Computed values

When Sb substituting for Te (site 1 of 4) in Cd4ZnSTe4 (R3m) (1 in 16) is calculated with DFT (LDA) (remark: doubtful: the moment doesn't fit the electron count, so bands are partly filled on this k-mesh), the total spin magnetic moment of the cell is 0.556 μB and the largest atomic spin magnetic moment is 0.240 μB.
When lead at the phosphorus position (site 2 of 4) in RuSi₄P₄ (P1) (1/16 substitution) is calculated with DFT-r2SCAN, the total spin magnetic moment of the cell is 1 μB and the largest atomic spin magnetic moment is 0.186 μB.
We ran rSCAN on neutral antisite titanium on the lanthanum sublattice in sodium lanthanum titanate (R3) (cell size N_atoms = 40) and found that its total spin magnetic moment of the cell is 1 μB and its largest atomic spin magnetic moment is 0.614 μB.
We ran mBJ on copper at the magnesium position in barium magnesium tetrafluoride (Cmcm) (1/4 substitution) and found that its total spin magnetic moment of the cell is 1 μB and its largest atomic spin magnetic moment is 0.867 μB.
When iron at the selenium position (site 1 of 2) in beta-selenious anhydride (x_Fe = 25%) is calculated with EV93, the total spin magnetic moment of the cell is 4 μB and the largest atomic spin magnetic moment is 3.058 μB.
We ran rev-vdW-DF2 on a neutral missing iodine atom (site 1 of 3) in Ca₂PbI₆ (R-3m) (cell size N_atoms = 36) and found that its total spin magnetic moment of the cell is 1 μB and its largest atomic spin magnetic moment is 0.050 μB.
When Rh substituting for W in tetragonal WO3 (P4/ncc) (12.5% Rh) is calculated with rVV10 (remark: doubtful: the moment doesn't fit the electron count, so bands are partly filled on this k-mesh), the total spin magnetic moment of the cell is 2.777 μB and the largest atomic spin magnetic moment is 1.080 μB.
We ran DFT-HSE06 on a neutral missing rubidium atom in Rb₂AgCl₇ (C2/m) (cell size N_atoms = 40) and found that its total spin magnetic moment of the cell is 1 μB and its largest atomic spin magnetic moment is 0.140 μB.
When manganese at the aluminum position (next to 1 C and 3 N) in Al₆C₃N₂ (R-3m) (1/24 substitution) is calculated with DFT-PBEsol, the total spin magnetic moment of the cell is 3.999 μB and the largest atomic spin magnetic moment is 3.220 μB.
When zirconium at the lanthanum position in La₃YO₆ (R-3) (1/12 substitution) is calculated with vdW-DF-C09, the total spin magnetic moment of the cell is 1 μB and the largest atomic spin magnetic moment is 0.174 μB.
When titanium at the aluminum position (site 1 of 2) in barium aluminum tantalate (R-3m) (1/4 substitution) is calculated with DFT-r2SCAN, the total spin magnetic moment of the cell is 1 μB and the largest atomic spin magnetic moment is 0.577 μB.
When Cr substituting for Sn (site 1 of 2) in SnS2 (R-3m) (1 in 12) is calculated with DFT-r2SCAN, the total spin magnetic moment of the cell is 2 μB and the largest atomic spin magnetic moment is 2.859 μB.
We ran DFT-r2SCAN on a neutral P vacancy in SrCoZnP (P4/nmm) (32-atom cell) (remark: doubtful) and found that its total spin magnetic moment of the cell is 0.000 μB.
When a neutral Br-on-Ag antisite (4-fold site) in CsAgBr2Cl (I4/mmm) (30-atom cell) is calculated with MS-PBEl (remark: doubtful), the total spin magnetic moment of the cell is 0.166 μB and the largest atomic spin magnetic moment is 0.031 μB.
When tantalum at the aluminum position in chalcopyrite silver aluminium diselenide (1/8 substitution) is calculated with DFT-PBEsol, the total spin magnetic moment of the cell is 1.926 μB and the largest atomic spin magnetic moment is 1.007 μB.
We ran DFT-PBEsol on carbon at the boron position in Rb₂B₂Se₇ (P-1) (1/8 substitution) (remark: doubtful: the moment doesn't fit the electron count, so bands are partly filled on this k-mesh) and found that its total spin magnetic moment of the cell is 0.678 μB and its largest atomic spin magnetic moment is 0.130 μB.
We ran DFT-PBEsol on gold at the tin position in SnAl₄O₇ (Pmn2₁) (1/4 substitution) and found that its total spin magnetic moment of the cell is 1 μB and its largest atomic spin magnetic moment is 0.351 μB.
We ran DFT (LDA) on carbon at the nitrogen position (site 1 of 9) in BiN₉ (P-1) (1/36 substitution) and found that its total spin magnetic moment of the cell is 1 μB and its largest atomic spin magnetic moment is 0.175 μB.
When lutetium at the silver position in chalcopyrite silver thioaluminate (1/8 substitution) is calculated with DFT-PBEsol (remark: doubtful), the total spin magnetic moment of the cell is 1.082 μB and the largest atomic spin magnetic moment is 0.169 μB.
When lead at the indium position in hexagonal InGaO₃ (P6₃/mmc) (x_Pb = 16.7%) is calculated with r²SCAN+rVV10, the total spin magnetic moment of the cell is 0.938 μB and the largest atomic spin magnetic moment is 0.198 μB.
When silver at the magnesium position in double perovskite MgLa₂GeO₆ (1/4 substitution) is calculated with DFT-PBEsol, the total spin magnetic moment of the cell is 1 μB and the largest atomic spin magnetic moment is 0.422 μB.
When P substituting for O in Ba2OTe (P4/nmm) (1 in 8) is calculated with DFT-PBEsol, the total spin magnetic moment of the cell is 1 μB and the largest atomic spin magnetic moment is 0.427 μB.
When a neutral Zr interstitial in Zr2TiGeO8 (I-4) (24-atom cell) is calculated with DFT-r2SCAN, the total spin magnetic moment of the cell is 0.000 μB.
When barium at the yttrium position (site 1 of 2) in hexagonal YGaO₃ (P6₃cm) (1/6 substitution) is calculated with AK13, the total spin magnetic moment of the cell is 1 μB and the largest atomic spin magnetic moment is 0.265 μB.
We ran DD-PBE0 on a neutral native arsenic interstitial in BaSr₈As₆ (R-3) (cell size N_atoms = 30) (remark: doubtful) and found that its total spin magnetic moment of the cell is 0.500 μB and its largest atomic spin magnetic moment is 0.102 μB.
We ran DFT-PBEsol on a neutral K vacancy in KLa2TaO6 (C2/m) (40-atom cell) and found that its total spin magnetic moment of the cell is 0.992 μB and its largest atomic spin magnetic moment is 0.121 μB.
We ran DFT-HSE06 on vanadium at the manganese position in PbMn₂O₆ (P-31m) (1/6 substitution) (remark: not the ground state) and found that its total spin magnetic moment of the cell is 14.2 μB and its largest atomic spin magnetic moment is 2.852 μB.
We ran DFT-r2SCAN on niobium at the aluminum position in rhombohedral lanthanum aluminium oxide (R-3c) (1/8 substitution) and found that its total spin magnetic moment of the cell is 2 μB.
We ran HISS on neutral oxygen at an interstitial site in Ag₂IrF₆ (P-31m) (cell size N_atoms = 27) and found that its total spin magnetic moment of the cell is 5 μB and its largest atomic spin magnetic moment is 1.137 μB.
When neutral argon at an interstitial site in CaMnGe₂O₇ (C2) (cell size N_atoms = 33) is calculated with PBEsol+U, the total spin magnetic moment of the cell is 9 μB and the largest atomic spin magnetic moment is 3.124 μB.
We ran DFT-PBEsol on iron at the rhodium position in Rh₂AgSn₄ (R-3m) (1/8 substitution) (remark: doubtful) and found that its total spin magnetic moment of the cell is 1.193 μB.
We ran DFT-r2SCAN on a neutral missing arsenic atom (site 5 of 6) in ordered In₀.₁₂₅Al₀.₈₇₅As (Pmm2) (cell size N_atoms = 32) (remark: doubtful) and found that its total spin magnetic moment of the cell is 1 μB.